DFT results

hexagonal boron nitride, H_i-V_N associate, at the measured lattice, charge -1, spin 1/2, about Cs symmetry, nucleus: B with 3 N at 1.44 to 1.47 Å, 2.67 Å from the atom with the most spin, mean of 2 alike by r2SCAN on HSE06 geometries -> CQ(¹¹B) 3.60 MHz, Voronoi spin population of the atom 0.015 electrons